compound  space group  theory  remark  ratio of bulk to shear moduli (K/G)  longitudinal speed of sound [km/s]  transverse sound velocity [km/s]  v_m [km/s]  Debye characteristic temperature [K]  κ_L,min [W m-1 K-1]
Rh5Zn2GeB2  P4/mbm  r2SCAN  metallic, and in good metals electrons carry most of the heat  2.64  5.86  2.94  3.30  425  1.2
Ag6AuZn5  Immm  r2SCAN  metallic, and in good metals electrons carry most of the heat  4.52  3.73  1.54  1.75  207  0.60
calcium niobium oxide (CaNb4O6)  P4/mmm  r2SCAN  metallic, and in good metals electrons carry most of the heat  2.04  7.42  4.04  4.50  576  1.6
RhGeTe3  R-3  r2SCAN+rVV10  -  1.85  3.04  1.70  1.90  189  0.40